At the r2SCAN meta-GGA level, Zr5CuSb3 (space group P63/mcm, No. 193) shows a Drude plasma frequency of 2.86 eV, an RMS Fermi velocity of 3.77 ×10⁵ m/s, a resistivity–mean free path product (ρλ) of 24.0 ×10⁻¹⁶ Ω m², a plasma frequency along the direction where it is lowest of 2.12 eV, a plasma frequency along the direction where it is highest of 3.94 eV and a product of resistivity and electron mean free path along the most favourable axis of 13.0 ×10⁻¹⁶ Ω m².